DFT results

When atomic H adsorbed on clean Pt(111) (coverage 0.94 per nm²) is calculated with rev-vdW-DF2, the minimum H-Pt distance between adsorbate H and surface Pt is 1.87 angstrom.